Simulation summary

According to HSE, CuGaGe2P4 (Pc) has a calculated band gap E_g of 1.27 eV.
At the Boltzmann equation in PET-MAD, on a structure that the potential relaxed and DFT didn't level, YTaO4 (P2/c) (temperature: 300) shows an average lattice thermal conductivity at 300 K from the Boltzmann transport equation with a machine-learned potential of 6.93 W/m-K, a phonon thermal conductivity in the direction of highest conductivity at 300 K from Boltzmann transport calculations with an ML potential of 8.42 W/m-K, a lowest directional lattice thermal conductivity at 300 K from the Boltzmann transport equation with a machine-learning interatomic potential of 4.82 W/m-K, a highest-to-lowest directional ratio of lattice thermal conductivity κ_l at 300 K obtained by solving the BTE with a machine learning potential (MLP) of 1.75, a directionally averaged lattice thermal conductivity κ_L of the isotopically pure crystal at 300 K from the phonon BTE with an ML potential of 6.93 W/m-K and a mean frequency-normalised phonon linewidth at 300 K from MLIP-based Boltzmann transport of 1.9 %.
At the r²SCAN level, Cs3LiO (P63/mcm) shows a photon-energy span of the optically clear window above the lowest-lying plasmon mode of 0.15 eV, a photon-energy span of the hyperbolic band of 0.00 eV, a CIE 1976 a,b chroma of 31, a lightness in CIE L*a*b* colour space of 40, a CIELAB a* of 15 and a CIELAB b* of 28.
According to phonons alone in PBEsol, at 300 K, Rh2TaSn (I4/mmm) has an electron mean free path at 300 K of 2.3 nm.
According to r²SCAN, Ti2TaB4 (Imm2) has a ρ_ph(300 K) along the best-conducting direction (r2SCAN) of 6.75 μΩ·cm, a r2SCAN electrical resistivity anisotropy ratio (max/min) of 2.42, a r2SCAN electron-phonon resistivity at 77 K in the Ziman approximation of 0.57 μΩ·cm, a phonon-limited temperature coefficient of resistivity α (r2SCAN, 300 K) of 0.501 % per K, a τ_Drude(300 K) of 23.4 fs and a ħω_p (r²SCAN) of 4.46 eV.
At the GGA-PBEsol level, CrB-type HfAl (Cmcm) shows a net spin moment of 0.00 μB/atom.
According to r²SCAN, KHfF5 (C2/c) has a ΔE_f of -3.85 eV atom⁻¹.
According to r2SCAN+rVV10, Bi2OS2 (P4/nmm) has a volume per atom of 21.7 Å3/atom.
According to r²SCAN, Ba8HfSn7O24 (P4/mmm) has a density ρ of 7.31 g cm⁻³, a decomposition energy ΔE_d (compound minus competing phases) of 1 meV per atom and an atomisation energy per atom of 5.46 eV atom⁻¹.
According to G0W0 from r2SCAN (with r2SCAN's spin-orbit coupling added), KAuS (Cmcm) has a calculated smallest direct gap from G0W0 with spin-orbit coupling of 3.73 eV and a calculated difference between the direct and fundamental band gaps (G0W0+SOC) of 0.24 eV.
According to r²SCAN, CuAl2-type CuIn2 has a net spin moment of 0.00 μB/atom.
According to r²SCAN, RbNbWO6 (Imma) has a volume per atom of 15.5 Å3/atom.